MgTiIrZn (F-43m) by SevenNet-0 (machine-learned potential) → lowest optical phonon at the zone centre (negative if imaginary) -48.10 cm⁻¹
LaPd4Al3 (R-3m) by HSE06 → lowest optical phonon at the zone centre (negative if imaginary) 76.19 cm⁻¹
V2Ga (I4/mmm) by HSEsol → lowest optical phonon at the zone centre (negative if imaginary) 216.6 cm⁻¹
MnAlSi (Pnma) by r2SCAN → lowest optical phonon at the zone centre (negative if imaginary) 175.2 cm⁻¹
karrooite (MgTi2O5) by PBEsol → lowest optical phonon at the zone centre (negative if imaginary) 115.5 cm⁻¹, mean lattice thermal conductivity at 300 K 8.710 W/(m K), mean lattice thermal conductivity at 300 K with a single isotope of each element 8.743 W/(m K)
Ir2Cu5 (C2/m) by PET-OMAD-S (machine-learned potential) → lowest optical phonon at the zone centre (negative if imaginary) 101.7 cm⁻¹
LaPtGe2As (I4mm) by r2SCAN → lowest optical phonon at the zone centre (negative if imaginary) 62.05 cm⁻¹
In2Ga3P2As3 (Imm2) by MACE-MPA-0 (machine-learned potential) → lowest optical phonon at the zone centre (negative if imaginary) 52.05 cm⁻¹
Mg3Zr2 (R-3m), +2% isotropic strain within the (0001) plane by EAM (force field) → lowest optical phonon at the zone centre (negative if imaginary) 62.47 cm⁻¹
Ti2Pt2GeSi (R3m) by r2SCAN → lowest optical phonon at the zone centre (negative if imaginary) 60.48 cm⁻¹, mean electronic relative permittivity 16.86, long-wavelength refractive index (mean over directions) 4.106
MgCd2F6 (P-31m) by PET-MAD-S 1.6+D3(BJ) (machine-learned potential) → lowest optical phonon at the zone centre (negative if imaginary) -51.19 cm⁻¹
Ti4V2C3 (P31m) by HSE06 → lowest optical phonon at the zone centre (negative if imaginary) 165.2 cm⁻¹
Ag3AlGa2O6 (C2/m), +2% axial strain in the [001] direction by PBEsol → lowest optical phonon at the zone centre (negative if imaginary) 86.46 cm⁻¹
GeH3Cl (Cmc21), under 6 GPa by rVV10 → lowest optical phonon at the zone centre (negative if imaginary) 65.66 cm⁻¹
Xe (P63/mmc) by sX-LDA → lowest optical phonon at the zone centre (negative if imaginary) 23.69 cm⁻¹
Ge4As7N (R3) by r2SCAN → lowest optical phonon at the zone centre (negative if imaginary) 21.77 cm⁻¹